crystal; symmetry; case; theory; remark; highest phonon wavenumber at q = 0 (without LO–TO splitting) [cm-1]
Zn5CrNi2O8; P4/mmm, #123; -; SevenNet-0 (machine-learned potential); without LO-TO splitting; 433
K2MgCoH6; P-3m1; -; MACE-MPA-0 (machine-learned potential); without LO-TO splitting; 1380
SrAg4Sn; F-43m, #216; -; GGA-PBEsol; without LO-TO splitting; 215
Sr2PtZn3Ga4; P-4m2, #115; -; GGA-PBEsol; without LO-TO splitting; 206
Ga4B3N6P; R3m, #160; -; PET-OMat-S (machine-learned potential); without LO-TO splitting; 1121
Cd3Hg2ZnTe6; Cm; -; PET-MAD-S 1.6 (machine-learned potential); without LO-TO splitting; 169
TlNbF8; Amm2, #38; on the lattice of ScNbF8; GGA-PBEsol; without LO-TO splitting; 678
C2H2BClF3N; P-1; at 0.5 GPa; rVV10; without LO-TO splitting; 3070
C12H12S4; P21/c, #14; at 4 GPa; r2SCAN+D3(BJ); without LO-TO splitting; 3145
CsRbH2; P4/mmm, #123; +2.4% biaxial strain in the (110) plane, other dimensions held; GGA-PBEsol; without LO-TO splitting; 690
WTiPt2; Cmmm, #65; -; EAM (force field); without LO-TO splitting; 237
TiPtIn; P-62m; -; MACE-MPA-0 (machine-learned potential); without LO-TO splitting; 217
Ca4SnSiO8; Cmmm, #65; -; SevenNet-0 (machine-learned potential); without LO-TO splitting; 844
K2NaZnF6; I4/m; -; PET-MAD-S 1.6 (machine-learned potential); "doubtful; without LO-TO splitting"; 503
In4AlN2As3; Cm, #8; -; MACE-MPA-0 (machine-learned potential); "doubtful; without LO-TO splitting"; 666
HfPdCdAl; F-43m, #216; -; GGA-PBEsol; without LO-TO splitting; 217